optPBE-vdW gives the (101̄1) facet of Ir₃Sn₄ in R3̄m, no. 166 (10.7 Å film) a WF of 4.50 eV.

vdW-DF-cx gives a slab cut parallel to the (100) plane of ordered Hf₀.₅Zr₀.₅TaSi (about 8 Å thick, with Ti for the outermost Ta) a WF of 3.55 eV.

HSE06 gives the (110) facet of YZr₂Ga in Cmcm, no. 63 (8.3 Å film) a WF of 3.07 eV.

r2SCAN gives the (101̄0) facet of V₂CrB₆ in P6/mmm, no. 191 (17.8 Å film) (remark: doubtful) a WF of 5.37 eV.

HSE06 predicts that the (100) facet of TaCoNi₂ in I4̄m2, no. 119 (7.2 Å film) has a WF of 4.43 eV.

r2SCAN predicts that a slab cut parallel to the (311) plane of purple gold (about 13 Å thick) has a WF of 4.68 eV.

PBEsol gives the (110) facet of TiNbSi₄ in F222, no. 22 (6.2 Å film) a WF of 4.24 eV.

PBEsol gives the (101̄0) facet of MgAl₂B₆ in P6/mmm, no. 191 (9.1 Å film) (remark: doubtful) a WF of 5.13 eV.

r2SCAN gives the (311) facet of L12 Pt₃Sn (7.2 Å film) a WF of 4.99 eV.

HSE06 predicts that the (110) surface of FeRh5Ga4 in P4/mmm (6.3 Å film) has a WF of 4.67 eV.

r2SCAN gives the (110) facet of Nb₂Mo₃ in P4/mmm, no. 123 (6.7 Å film) a WF of 4.63 eV.

HSE06 predicts that the (100) surface of Au3Cu7 in C2/m (13.3 Å film) has a WF of 4.54 eV.

HSE06 predicts that the (010) facet of Sr₅Ca in Pmmn, no. 59 (6.2 Å film) has a WF of 2.61 eV.

HSE06 predicts that a (10-10) film of La3Bi2Se (about 12 Å thick (on the ordered crystal's own axes), with As for the outermost Bi) has a WF of 2.89 eV.

HSE06 predicts that the (100) surface of Zr2Ni2Sn in P42/mnm (14.0 Å film) has a WF of 3.55 eV.

r2SCAN+D3(BJ)-ATM predicts that the (110) facet of Hf₄PdCu in P4/mmm, no. 123 (11.2 Å film) has a WF of 3.87 eV.

LDA gives the (112̄0) facet of V₄GaGeC₂ in P6̄m2, no. 187 (5.9 Å film) a WF of 4.28 eV.

r2SCAN gives a (001) film of Mo (about 8 Å thick) a WF of 4.21 eV.

LDA predicts that the (112̄0) facet of BaMgPdAl in R3m, no. 160 (11.2 Å film) has a WF of 3.17 eV.

SG4 gives the (010) facet of Sc₆PAs₅ in C2/m, no. 12 (11.4 Å film) a WF of 4.05 eV.

PBEsol predicts that the (010) facet of Sr₄Cu₂Al₃ in C2/m, no. 12 (8.0 Å film) has a WF of 2.60 eV.

r2SCAN gives the (100) surface of TiCu2 in Cmcm (11.8 Å film) a WF of 4.88 eV.

HSE06 predicts that the (10-10) surface of Sc2Pt3Sn in P-3m1 (4.0 Å film) has a WF of 3.80 eV.

LDA gives a slab cut parallel to the (110) plane of PdNi₄ (about 8 Å thick ({210} on the underlying cubic axes), with Fe for the outermost Ni) a WF of 3.87 eV.